DFT (r2SCAN) predicts that Ge2LaNbO8 (space group No. 119) (remark: doubtful) has an electron band mass of 2.75 m_e.
PBE+D3 predicts that a sheet of GaSe (space group P-6m2) (4 layers) has an electron band mass of 0.13 m_e.
DFT (PBEsol) gives B2Rb2S5Se (space group No. 4) an electron band mass of 1.35 m_e.
PBE+D3(BJ) predicts that Hf2ZrS6 (hafnium zirconium sulfide) (space group No. 12) (remark: doubtful) has an electron band mass of 0.57 m_e.